DFT results

RbLiFe2O4 (space group P21); r2SCAN meta-GGA; formation energy: -1.81 eV/atom
Pr3Cr4Si6C2 (space group Cmmm); DFT (PBE); formation energy: -0.45 eV/atom
BaAuBi (space group P6_3/mmc); HSE06 hybrid DFT; formation energy: -0.90 eV/atom
Sb2Te2O11 (space group C2/c); r2SCAN meta-GGA; formation energy: -1.15 eV/atom